beta-Mg2Si was studied in MACE-MPA-0 (machine-learned potential), where its G_Hill equals 32.66 GPa, its Young's modulus (Voigt–Reuss–Hill average) equals 80.36 GPa, its C11 equals 98.82 GPa, its C12 equals 25.11 GPa, its C44 equals 30.12 GPa and its Poisson's ratio (Voigt–Reuss–Hill average) equals 0.230. In experiments on it, the shear modulus is 47.6 GPa (Voigt average from measured stiffnesses), the Young's modulus is 120 GPa (antifluorite), the C11 is 121 GPa (single crystal, 298 K, adiabatic), the C12 is 22 GPa, the C44 is 46.4 GPa (single crystal, 298 K, adiabatic) and the Poisson's ratio is 0.18.
Within DFT (LDA), GeSSe (C2/m) is found to have a G_Hill of 21.74 GPa, a Young's modulus (Voigt–Reuss–Hill average) of 55.36 GPa and a Poisson's ratio (Voigt–Reuss–Hill average) of 0.273.
Within PET-MAD-S 1.6 (machine-learned potential), N2NbTa (P-6m2, no. 187) is found to have a G_Hill of 219.3 GPa, a Young's modulus (Voigt–Reuss–Hill average) of 522.8 GPa, a C11 of 545.4 GPa, a C12 of 148.7 GPa, a C13 of 108.8 GPa and a C33 of 732.0 GPa.
Al2GaIn2P5 (Cm, no. 8) was studied in GFN1-xTB (tight binding), where its G_Hill equals 33.07 GPa, its Young's modulus (Voigt–Reuss–Hill average) equals 85.88 GPa, its Poisson's ratio (Voigt–Reuss–Hill average) equals 0.298, its Vickers hardness (empirical model) equals 4.994 GPa, its polycrystalline longitudinal sound velocity equals 5.641 km/s and its transverse sound velocity v_t of the polycrystalline aggregate equals 3.024 km/s.
Within PET-OMat-S (machine-learned potential), skutterudite Co4NaSb12 is found to have a G_Hill of 48.97 GPa, a Young's modulus (Voigt–Reuss–Hill average) of 122.0 GPa, a C11 of 171.4 GPa, a C12 of 34.23 GPa, a C44 of 38.98 GPa and a Poisson's ratio (Voigt–Reuss–Hill average) of 0.246.
Within PET-OMAD-S (machine-learned potential), Al2As2LaRb (Pm, no. 6) is found to have a G_Hill of 14.57 GPa, a Young's modulus (Voigt–Reuss–Hill average) of 36.72 GPa, a Poisson's ratio (Voigt–Reuss–Hill average) of 0.261, a polycrystalline longitudinal sound velocity of 3.475 km/s, a transverse sound velocity v_t of the polycrystalline aggregate of 1.978 km/s and a Debye characteristic temperature from elastic data of 206.5 K.
Within Stillinger-Weber (force field), CdHgSTe (P-4m2, no. 115) is found to have a G_Hill of 21.07 GPa, a Young's modulus (Voigt–Reuss–Hill average) of 55.41 GPa, a C11 of 73.57 GPa, a C12 of 31.83 GPa, a C13 of 41.09 GPa and a C33 of 75.93 GPa.
Within DFT-PBEsol, Na2CdPbO4 (I-4m2) (at 3 GPa) is found to have a G_Hill of 53.68 GPa, a Young's modulus (Voigt–Reuss–Hill average) of 136.6 GPa, a C11 of 205.7 GPa, a C12 of 57.83 GPa and a C13 of 66.01 GPa.
Within DFT-PBE, PbTiO2Se (P4/mmm) is found to have a G_Hill of 54.70 GPa, a Young's modulus (Voigt–Reuss–Hill average) of 139.7 GPa, a C11 of 243.4 GPa, a C12 of 139.6 GPa, a C13 of 28.27 GPa and a C33 of 142.1 GPa.
Within PET-OMat-S (machine-learned potential), TaAlW5Mo (R3m) is found to have a G_Hill of 90.67 GPa, a Young's modulus (Voigt–Reuss–Hill average) of 242.4 GPa, a C11 of 385.3 GPa, a C12 of 189.7 GPa, a C13 of 165.7 GPa and a C33 of 412.6 GPa.
Within PET-OMat-S+D3(BJ) (machine-learned potential), GaIn5P6 (P-4m2, no. 115) is found to have a G_Hill of 33.04 GPa, a Young's modulus (Voigt–Reuss–Hill average) of 85.16 GPa, a C11 of 118.5 GPa, a C12 of 29.49 GPa, a C13 of 52.94 GPa and a C33 of 96.99 GPa.
Within PET-OMat-S (machine-learned potential), RuSi4Ti (R-3m, no. 166) is found to have a G_Hill of 55.60 GPa, a Young's modulus (Voigt–Reuss–Hill average) of 146.2 GPa, a C11 of 162.2 GPa, a C12 of 108.4 GPa, a C13 of 95.43 GPa and a C33 of 287.3 GPa.
Within PET-OMat-S (machine-learned potential), SnGe (F-43m) is found to have a G_Hill of 27.00 GPa, a Young's modulus (Voigt–Reuss–Hill average) of 67.06 GPa, a C11 of 67.46 GPa, a C12 of 31.23 GPa, a C44 of 35.28 GPa and a Poisson's ratio (Voigt–Reuss–Hill average) of 0.242.
SnTeZr (P4/nmm, no. 129) was studied in PBE+D3(BJ), where its G_Hill equals 60.51 GPa, its Young's modulus (Voigt–Reuss–Hill average) equals 148.9 GPa, its C11 equals 151.7 GPa, its C12 equals 76.02 GPa, its C13 equals 46.38 GPa and its C33 equals 186.2 GPa.
Within DFT-PBEsol, AlLiS2 (P3m1, no. 156) is found to have a G_Hill of 17.82 GPa, a Young's modulus (Voigt–Reuss–Hill average) of 47.01 GPa, a C11 of 86.22 GPa, a C12 of 40.75 GPa and a C13 of 22.98 GPa.
Within PET-OMAD-S (machine-learned potential), CdMgNa4 (I422, no. 97) is found to have a G_Hill of 3.78 GPa, a Young's modulus (Voigt–Reuss–Hill average) of 10.37 GPa, a C11 of 15.01 GPa, a C12 of 14.36 GPa, a C13 of 8.54 GPa and a C33 of 32.14 GPa.